{"formula": "tetragonal RaTc2P2 (radium technetium phosphide)", "sg": "I4/mmm, No. 139", "xc": "r2SCAN", "μ_Tc [Bohr magnetons]": 0.28}
{"formula": "tetragonal intermetallic Pd3Bi", "sg": "I4/mmm, No. 139", "xc": "r2SCAN", "shortest Pd–Bi bond length [angstrom]": 2.90, "Pd–Pd nearest-neighbor distance [angstrom]": 2.90}
{"formula": "monoclinic Ag2TiV2Te6 (silver titanium vanadium telluride)", "sg": "C2/m, No. 12", "xc": "r²SCAN+rVV10", "Ti-site μ_spin magnitude (incl. SOC) [Bohr magnetons]": 0.17, "V-site μ_spin magnitude (incl. SOC) [Bohr magnetons]": 2.10, "total ms (with SOC) [μB per formula unit]": 4.28}
{"formula": "hexagonal CsK4AgP2 (cesium potassium silver phosphide)", "sg": "P63/mmc, No. 194", "xc": "r²SCAN+rVV10", "number of electrons in occupied 3p states per P atom": 4.7, "centroid of the occupied P 3p PDOS (E_VBM = 0) [eV]": -0.71}
{"formula": "rhombohedral Ni3S8 (nickel sulfide)", "sg": "R-3, No. 148", "xc": "r2SCAN", "density of states at the Fermi level [per eV per atom]": 0.32}
{"formula": "vuagnatite (CaAlSiO4(OH))", "xc": "r2SCAN", "hull distance [meV atom⁻¹]": 0.0, "cohesive energy of the solid [eV per atom]": 5.93, "ρ_calc [g/cm^3]": 3.43, "lab value": "density 3.42 g/cm³ (vuagnatite, calculated from unit cell, X-ray density)"}
{"formula": "triclinic Li2C2O2N8·4H2O", "sg": "P-1, No. 2", "xc": "r²SCAN+rVV10 shifted to the HSE06 gap", "n∞": 1.71, "clamped-ion dielectric permittivity ε(∞)": 2.92, "real refractive index (589 nm)": 1.75, "long-wavelength refractive-index anisotropy": 0.375, "589 nm birefringence": 0.421, "V-number": 25}
{"formula": "Ni4PdPt", "sg": "Pmmm", "xc": "r2SCAN", "mean net atomic charge of Ni from Bader analysis [e]": 0.22, "mean net atomic charge of Pd from Bader analysis [e]": -0.32, "mean net atomic charge of Pt from Bader analysis [e]": -0.55}
{"formula": "orthorhombic Ba2Ac2Te5 (barium actinium telluride)", "sg": "Cmce, No. 64", "xc": "r²SCAN+rVV10", "formation energy per atom [eV per atom]": -2.01}
{"formula": "Fe5CoGe6", "sg": "P2/m", "xc": "r2SCAN", "number of electrons in occupied 3d states per Fe atom": 6.9, "barycentre of the filled part of the Fe 3d band referenced to the Fermi energy [eV]": -2.92, "number of electrons in occupied 3d states per Co atom": 8.0, "barycentre of the filled part of the Co 3d band referenced to the Fermi energy [eV]": -2.33, "number of electrons in occupied 4s states per Ge atom": 1.5, "barycentre of the filled part of the Ge 4s band referenced to the Fermi energy [eV]": -9.39}
{"formula": "tetragonal PrAg2Ge2 (praseodymium silver germanide)", "sg": "I4/mmm, No. 139", "xc": "r2SCAN", "incompressibility [GPa]": 90}
{"formula": "tetragonal SmRh2Ge2 (samarium rhodium germanide)", "sg": "I4/mmm, No. 139", "xc": "r2SCAN", "number of electrons in occupied 5d states per Sm atom": 2.1, "barycentre of the filled part of the Sm 5d band referenced to the Fermi energy [eV]": -2.81, "number of electrons in occupied 4d states per Rh atom": 8.3, "barycentre of the filled part of the Rh 4d band referenced to the Fermi energy [eV]": -3.12, "number of electrons in occupied 4s states per Ge atom": 1.3, "barycentre of the filled part of the Ge 4s band referenced to the Fermi energy [eV]": -9.63}
{"formula": "orthorhombic intermetallic Ca6Mg5Ga", "sg": "Immm, No. 71", "xc": "r2SCAN", "optical dielectric constant (real part, 633 nm)": -7.1, "ε″(633 nm)": 12}
{"formula": "tetragonal ordered Ba0.125Sr0.5Ca0.375", "sg": "P4/nmm, No. 129", "xc": "r2SCAN", "number of electrons in occupied 5p states per Ba atom": 6.0, "barycentre of the filled part of the Ba 5p band referenced to the Fermi energy [eV]": -14.47}
{"formula": "orthorhombic SrCa2Al2Ge2 (strontium calcium aluminum germanide)", "sg": "Immm, No. 71", "xc": "r2SCAN", "number of electrons in occupied 3p states per Al atom": 2.6, "barycentre of the filled part of the Al 3p band referenced to the Fermi energy [eV]": -2.61, "number of electrons in occupied 4s states per Ge atom": 1.5, "barycentre of the filled part of the Ge 4s band referenced to the Fermi energy [eV]": -8.49, "number of electrons in occupied 4p states per Ge atom": 3.8, "barycentre of the filled part of the Ge 4p band referenced to the Fermi energy [eV]": -2.15}
{"formula": "trigonal Cs3H2Br", "sg": "P-3m1, No. 164", "xc": "HSE06", "calculated VBM–CBM gap [eV]": 3.70}
{"formula": "Yb2CoOsO6", "sg": "P-1", "xc": "r²SCAN+U", "ρλ product along the least favorable axis [×10⁻¹⁶ Ω m²]": 295}
{"formula": "triclinic C17H12FNO", "sg": "P-1, No. 2", "xc": "r²SCAN+rVV10", "electron effective mass at 6° from the a axis [m_e]": 2.7, "me* at 12° from the (010) plane normal [m_e]": 12, "electron effective mass in a direction tilted 6 degrees from the perpendicular to the ab plane [m_e]": 27}
{"formula": "orthorhombic LiCoMnO4 (lithium cobalt manganese oxide)", "sg": "Imma, No. 74", "xc": "HSE06", "maximum magnitude of the atomic-sphere moment μ(Mn) [Bohr magnetons]": 2.67}
{"formula": "trigonal NiSbAsO6", "sg": "P-31c, No. 163", "xc": "r²SCAN+U", "shortest As–O bond length [angstrom]": 1.84, "shortest Sb–O bond length [angstrom]": 1.98, "shortest Ni–O bond length [angstrom]": 2.13}
{"formula": "tetragonal intermetallic WCr2Ni9", "sg": "P4/mmm, No. 123", "xc": "r2SCAN", "optical dielectric constant (real part, 633 nm)": 0.24, "ε″(633 nm)": 38}
{"formula": "orthorhombic intermetallic Sr6GaAl2", "sg": "Immm, No. 71", "xc": "r2SCAN", "formation energy per atom [eV per atom]": -0.14}
{"formula": "ZnSnP4O12", "sg": "C2/c", "xc": "r²SCAN+SOC", "electronic band gap at the r2SCAN+SOC level [eV]": 4.41}
{"formula": "Sr7Sb3N2", "sg": "I4/mmm", "xc": "r²SCAN+rVV10", "density of states at the Fermi level with spin-orbit coupling [per eV per atom]": 0.36}